Crystal, Symmetry, Case, Functional, Remark, Result
monoclinic HfO2, P21/c, "Pb on Hf's site, net spin 0 μB at charge 0 and 1 μB at charge -1", DFT-HSE06, one charge is never the lowest (negative U); such values missed their lab check, "ΔE_rel at q = 0, initial geometry q = -1 1.15 eV; Huang-Rhys parameter for charge state 0, from the relaxed geometry of charge state -1 20; effective phonon frequency ħΩ for charge state 0 in the 0/-1 configuration coordinate diagram 52 meV; ΔE_rel at q = -1, initial geometry q = 0 1.19 eV; Huang-Rhys parameter for charge state -1, from the relaxed geometry of charge state 0 22; effective phonon frequency ħΩ for charge state -1 in the 0/-1 configuration coordinate diagram 48 meV"
"amorphous mixed oxide of indium, gallium and zinc in the atomic proportions 1:3:2", -, "O atom (bonded to 3 Ga; 3.68 Å from the defect) at an O vacancy holding one H (charge -1; as H on metal; the missing O was bonded to 2 Ga and 1 Zn; nearest metals Zn at 1.2 Å, Ga at 1.8 Å, Ga at 2.2 Å, Zn at 3.1 Å and Zn at 3.6 Å)", LAK on r2SCAN geometries, "such values missed their lab check; a learned potential made the glass; metals trap two of the electrons, and in HSE06 such forms are almost never as stable as charge +1; includes a lasting rearrangement of the glass", ¹⁷O quadrupole coupling C_Q (eQV_zz/h) 4.94 MHz
intermediate in the aqueous cleavage of the Si-O bond of Si(OH)2F-OSiH3 (a cluster model of SiO2) by HF2⁻ with NH4⁺, -, "3 further explicit waters, etchant at 1 mol/L, its parts already together, associative path; at this point: adduct", ωB97M-V/SMD//B3LYP-D4, -, Wiberg bond index (WBI) for the Si-O bond to the departing group 0.68; intrinsic atomic orbital partial charge on the central silicon atom 1.95 e; IAO charge on the leaving O -1.02 e
rutile phase of TiO2, -, "(100) film clamped to the lattice of IrO2, space group Pnn2, the ideal rutile cell's axes", r2SCAN+rVV10, "not checked against measurements; the cell is polar, so this may be a frozen ferroelectric's response; undoped rutile TiO2 comes out much too soft", P_ion (formal charges) 42.4 μC/cm²